First-principles data

1. gaseous Mo(PH3)⁻, anion of: (phosphine)molybdenum: ωB97M-V//ωB97X-D3(BJ) (remark: the ion is at best metastable) ground-state spin multiplicity (2S + 1) 6
2. amorphous-phase InGaZnO4, Zn atom (with a share of the trapped electrons; neighbours O at 1.99, 1.99 and 2.17 Å; nearest metal Ga at 2.43 Å; 4.09 Å from the defect) at interstitial H (charge -1; as a hydroxyl; nearest metals In at 2.5 Å, Ga at 2.6 Å, Ga at 2.7 Å, In at 2.8 Å and Ga at 2.9 Å): LAK on r2SCAN geometries (remark: such values missed their lab check; a learned potential made the glass; metals trap two of the electrons, and in HSE06 such forms are almost never as stable as charge +1) QCC C_Q for Zn-67 27.3 MHz, asymmetry parameter η of the electric field gradient tensor 0.65
3. the gas-phase dissociative electron attachment e⁻ + MoSF2 → MoSF⁻ + F: ωB97M-V//ωB97X-D3(BJ) (remark: not checked against measurements; a ground state's spin is unsure) 0 K thermochemical limit for the reaction 3.60 eV
4. the reaction CHNH2* → CNH2* + H* on Si-terminated Mo3Si(110): optB88-vdW//rev-vdW-DF2 (remark: not checked against measurements) reaction energy at infinite separation of the adsorbed species 0.65 eV
5. Al1 Li2 Pd1 (F-43m, no. 216), r2SCAN lattice parameters and atomic positions: LAK average carrier speed at the Fermi level 9.89 ×10⁵ m/s
6. Al2Sc (Fd-3m), jump of one host Sc atom into a neighboring Sc vacancy, 3.27 Å jump with fractional vector 0.25, 0.25, 0.25: r2SCAN (remark: not checked against measurements) saddle-point energy relative to the initial state 0.94 eV
7. gaseous SeH, name: selenium monohydride: ωB97M-V//ωB97X-D3(BJ) Se 4p character of the excess-electron orbital in the relaxed anion 99 %, √⟨r²⟩ of the excess-electron orbital at the anion's equilibrium structure 1.5 Å
8. amorphous In-Ga-Zn oxide (In:Ga:Zn = 5:1:3), Ga atom (with a share of the trapped electrons; neighbours O at 1.84, 1.91 and 1.92 Å; nearest metal In at 2.84 Å; 1.83 Å from the defect) at an O vacancy (charge 0; the missing O was bonded to 2 In, 1 Ga and 1 Zn; nearest metals Ga at 1.8 Å, In at 2.1 Å, In at 2.1 Å, Zn at 2.5 Å and Ga at 3.5 Å): r2SCAN (remark: not checked against measurements; a learned potential made the glass; with the core hole its sign may differ) initial-state Ga 1s core-level shift (CLS) from the mean Ga binding energy in the defect-free film 0.37 eV, initial-state Ga 1s core-level shift (CLS) from the same atom's binding energy in the pristine structure 0.18 eV
9. adsorbed BCl3 on bare Pt(111), molecular adsorption, coverage 0.94 nm⁻²: vdW-DF2 (remark: the same calculation in r2SCAN+rVV10 missed its lab check) adsorption energy, defined as E(adsorbate/surface) − E(surface) − E(free adsorbate) -0.36 eV
10. polar orthorhombic (Pca21) HfO2 with Ce on 12.5% of the cation sites, with the dopants filling adjacent cation planes in turn, normal to the polar phase's a axis, stress-free, Hf28Ce4O64 cell, single domain, axis 1 the long one and 3 along the polarization as counted from fluorite: HSE06 (remark: not checked against measurements) stiffness matrix element C11 350 GPa, stiffness matrix element C22 401 GPa, stiffness matrix element C33 389 GPa, stiffness matrix element C23 131 GPa, stiffness matrix element C13 105 GPa, stiffness matrix element C12 142 GPa
11. isolated neutral Br–Cd atom pair, lowest electronic state obtained, classical binary collision, repulsive part of the potential only, energy in the centre-of-mass frame: scalar-relativistic LDA (remark: not checked against measurements) diffusion cross-section Q⁽¹⁾ at E = 100 eV 4.67 Å², diffusion cross-section Q⁽¹⁾ at E = 300 eV 3.01 Å², diffusion cross-section Q⁽¹⁾ at E = 1000 eV 1.70 Å², diffusion cross-section Q⁽¹⁾ at E = 3000 eV 0.885 Å²
12. pristine (100) surface of TiN, bis(ethylcyclopentadienyl)ruthenium adsorbed on a full inhibitor layer of butylphosphonic acid (bound by BuPO3H2 → PC4H10O3* + ½ H2; 5.6 per nm²), cell footprint 1.78 nm², gas pressure set to 10 Pa: transition-state theory on rev-vdW-DF2//r2SCAN+rVV10 (remark: not checked against measurements; its electronic state is in doubt; with estimated vibrations) log10 of the equilibrium fractional coverage by the intact molecule at 250 °C, ignoring reactions -11.4